## monoclinic At2 Br3 Cl3 Cs3 I1 (space group No. 8)
r²SCAN+D3(BJ)-ATM results
remark: doubtful: it includes the strain energy of another functional's geometry
ΔHf: -1.4 eV atom⁻¹

## tetragonal Mg1 Pt6 Si1 (space group No. 123)
DFT (r2SCAN) results
ΔHf: -0.5 eV atom⁻¹

## CuNb2S5O (space group P1)
DFT (r2SCAN) results
ΔHf: -1.0 eV atom⁻¹

## tetragonal Cu1 La1 Sc2 (space group No. 99)
r²SCAN+SOC results
ΔHf: 0.0 eV atom⁻¹

## Al4PAsSb2 (space group Pmm2)
DFT (r2SCAN) results
ΔHf: -0.4 eV atom⁻¹

## rhombohedral Au2 K6 S1 Se3 (space group No. 146)
WC results
remark: doubtful: it includes the strain energy of another functional's geometry
ΔHf: -0.9 eV atom⁻¹

## tetragonal Ag2 B1 Ga1 O4 (space group No. 82)
hybrid DFT (HSE06) results
ΔHf: -1.4 eV atom⁻¹

## tetragonal Ag2 Bi1 Ga1 Te4 (space group No. 82)
DFT (r2SCAN) results
ΔHf: -0.2 eV atom⁻¹

## tetragonal Ag2 Ge1 Te4 Zn1 (space group No. 82)
LAK results
remark: doubtful: it includes the strain energy of another functional's geometry
ΔHf: -0.2 eV atom⁻¹

## monoclinic Pd2 Sn2 Sr1 (space group No. 12)
GAM results
ΔHf: -0.5 eV atom⁻¹

## CuScBiCrO6 (space group Cm)
r²SCAN+rVV10 results
ΔHf: -2.0 eV atom⁻¹

## tetragonal In1 Ru1 Sc2 (space group No. 123)
DFT-PBEsol results
ΔHf: -0.6 eV atom⁻¹

## orthorhombic Cl4 F4 K3 Rb1 (space group No. 38)
hybrid DFT (HSE06) results
ΔHf: -1.9 eV atom⁻¹

## hexagonal La1 Nb1 Si3 (space group No. 194)
DFT (LDA) results
ΔHf: -0.7 eV atom⁻¹

## rhombohedral C2 Li1 Lu1 O6 (space group No. 148)
DFT (LDA) results
ΔHf: -2.4 eV atom⁻¹

## HgMg5S4Te2 (space group R3)
PET-MAD-S 1.6+D3(BJ) (machine-learned potential) results
ΔHf: -1.2 eV atom⁻¹

## tetragonal Ag1 Al1 Zr2 (space group No. 139)
DFT (r2SCAN) results
ΔHf: -0.2 eV atom⁻¹

## GaAl2BAs4 (space group Pm)
optPBE-vdW results
ΔHf: -0.3 eV atom⁻¹

## rhombohedral Cd1 Ge1 In2 O6 (space group No. 146)
MACE-MPA-0 (machine-learned potential) results
ΔHf: -1.6 eV atom⁻¹

## ZnSc2O (space group R3m)
DFT-PBEsol results
ΔHf: -1.6 eV atom⁻¹

## orthorhombic Ag1 Hf2 Ni1 (space group No. 38)
MS0 results
remark: doubtful: it includes the strain energy of another functional's geometry
ΔHf: -0.2 eV atom⁻¹

## triclinic Bi1 Br4 S4 Sb3 (space group No. 1)
r²SCAN+D3(BJ) results
ΔHf: -0.7 eV atom⁻¹

## hexagonal Au1 O2 Sc1 (space group No. 194)
MS0 results
ΔHf: -2.4 eV atom⁻¹

## trigonal Cd1 Mg1 Se4 Zn2 (space group No. 156)
DFT (r2SCAN) results
ΔHf: -1.0 eV atom⁻¹

## orthorhombic Ag2 Rb2 Se4 Ti1 (space group No. 21)
rMS-RPBEl results
ΔHf: -0.9 eV atom⁻¹

## K2Mg3GeP4 (space group C222)
rSCAN results
remark: doubtful: it includes the strain energy of another functional's geometry
ΔHf: -0.6 eV atom⁻¹

## cubic Ca4 F1 H7 (space group No. 215)
DFT (r2SCAN) results
ΔHf: -1.1 eV atom⁻¹

## orthorhombic Se5 Zr1 (space group No. 63)
DFT (LDA) results
ΔHf: -0.7 eV atom⁻¹

## hexagonal As1 Be1 Li1 (space group No. 186)
MS-B86bl results
ΔHf: -0.5 eV atom⁻¹

## orthorhombic Al1 Au1 Mg1 (space group No. 63)
r²SCAN+D3(BJ) results
remark: doubtful: it includes the strain energy of another functional's geometry
ΔHf: -0.4 eV atom⁻¹

## SrNi2F6 (space group P-31m)
r²SCAN+rVV10 results
ΔHf: -2.9 eV atom⁻¹

## Rb2K2Na4SeS3 (space group I4mm)
SevenNet-0 (machine-learned potential) results
ΔHf: -1.1 eV atom⁻¹